Simulation summary

Calculations on NiMnF4 (Cmmm, No. 65) with PBE+U yield a maximum spin magnetic moment on a single atom of 4.637 μ_B.
Calculations on the (100) surface of LaSn2 (Cmmm) (9.1 Å film) with PBEsol yield a N(E) within ~0.2 eV of E_F of 0.352 states/eV per atom.
With PBEsol, we obtain for a neutral vacant O site (site 2 of 3) in SnSi2O6 (C2, No. 5) (simulation box of 36 atoms) an average outward breathing displacement of the defect's nearest neighbours of -0.249 Å and a maximum host-atom displacement of 0.546 Å.
Calculations on Sb substituting for Te in PbCdSeTe (R3m) (1 in 7) with PBE yield an energy of substitution of 1.24 eV.
Calculations on the ordered Ge0.5Si0.5O2(001) surface (P21/c, No. 14) (slab thickness = 7.1 Å) with PET-OMAD-S (machine-learned potential) yield a surface energy per unit area of 1.77 J/m2.
With PBE, we obtain for the NiPtGeSi(010) surface (P21/m, No. 11) (slab thickness = 5.3 Å) a N(E) within ~0.2 eV of E_F of 0.512 states/eV per atom.
Calculations on Pb3GeTeSe3 (Cm) with PBE yield a harmonic mean of the directional hole effective masses of 0.327 mₑ, a maximum zone-centre phonon frequency ω_max of the modelled cell of 176.5 cm⁻¹ and an energy relative to the composition-weighted average of Ge4TeSe3 and Pb4TeSe3 in their R3m forms of 1.358 meV/atom.
Calculations on CuCo (P-6m2, No. 187) with vdW-DF-cx yield a N(E) within ~0.2 eV of E_F of 1.098 states/eV per atom, a Fermi-surface average of v_F of 2.973 10⁵ m/s, a spin polarisation of the electronic states near the Fermi level of -68.32 % and a maximum spin magnetic moment on a single atom of 1.616 μ_B.
With PBE, we obtain for Br at the Cl position in Bi2LuO4Cl (P4/mmm, No. 123) (1 out of 4) an energy of substitution of 0.30 eV.
Calculations on Ga12SbTe8Se3 (Cm, No. 8) (closely spaced dopants) with r2SCAN+D4 (remark: doubtful: it includes the strain energy of another functional's geometry) yield a pair association energy (negative favors association) of -0.159 eV.
Calculations on HfMoSi (Pnma) with PBEsol yield a V/N of 16.2 Å^3/atom.
With vdW-DF, we obtain for the ordered Hf0.2Zr0.8N(010) surface (Immm, No. 71) (slab thickness = 4.5 Å) (remark: doubtful) a N(E) within ~0.2 eV of E_F of 0.451 states/eV per atom.
With PET-OMat-S+D3(BJ) (machine-learned potential), we obtain for a neutral Cd vacancy in CdZn3S4 (P3m1) (32-atom cell, from the pure elements) a formation energy E_f of 3.28 eV.
With PBEsol, we obtain for ZrTe2 (P-3m1, No. 164) (-0.75% biaxial strain in the (0001) plane) a N(E) within ~0.4 eV of E_F of 0.368 states/eV per atom.
With r2SCAN+rVV10, we obtain for neutral Sn on the Ru site in SnFeRu2 (Fm-3m, No. 225) (32-site supercell, all Δμ = 0 relative to the elemental phases) (remark: doubtful: it includes the strain energy of another functional's geometry) a formation energy E_f of 2.35 eV.
With PBE, we obtain for the pseudobrookite Ti2MgO5(001) surface (slab thickness = 5.1 Å) a CBM depth below vacuum of 3.29 eV.